Calculated properties

orthorhombic (Pca2_1) Hf0.5Zr0.5O2(111) ferroelectric capacitor with Ru(0001) electrodes at zero bias, thickness: 6 cation planes, alloy: ordered, electrodes: hcp Ru strained to the film, model: abrupt single-domain, P reference: cubic fluorite, top interface: +1/2 N per outermost cation, P direction: bottom to top by r²SCAN+rVV10 (remark: not checked against measurements) => polarization along the film normal for the mid-film structure at zero electric field, with respect to cubic fluorite 36.9 μC/cm2, D at the film center 37.9 μC/cm2, out-of-plane strain at the film centre with respect to bulk constrained to the same in-plane lattice -0.1 %, bulk ⟨Δz⟩ (mean out-of-plane polar cation–anion offset) 0.17 Å
orthorhombic (Pca2_1) Hf0.5Zr0.5O2(001) ferroelectric capacitor with Mo(110) electrodes at zero bias, 8 cation layers thick, ordered alloy, bcc Mo strained to match the film, abrupt interfaces, single domain, polarization relative to cubic fluorite, 1/6 extra O per outermost cation at the top interface, P pointing toward that interface by r²SCAN+rVV10 (remark: not checked against measurements) => polarization along the film normal for the mid-film structure at zero electric field, with respect to cubic fluorite 54.7 μC/cm2, D at the film center 54.4 μC/cm2, out-of-plane strain at the film centre with respect to bulk constrained to the same in-plane lattice -0.1 %, bulk ⟨Δz⟩ (mean out-of-plane polar cation–anion offset) 0.29 Å
Pt(001)/P4mm-PbTiO3(001)/Pt(001) junction in short circuit, 17 cation planes thick, ending in TiO2, fcc Pt strained to fit the film, abrupt single-domain model, with Sn in place of all the outermost cations at its top interface, polarized away from the top interface by r²SCAN+rVV10 (remark: not checked against measurements) => thickness-direction zero-field polarization of the structure midway through the film 90.8 μC/cm2, D at the film center 90.5 μC/cm2, out-of-plane strain at the film centre with respect to bulk constrained to the same in-plane lattice -0.1 %, bulk ⟨Δz⟩ (mean out-of-plane polar cation–anion offset) 0.41 Å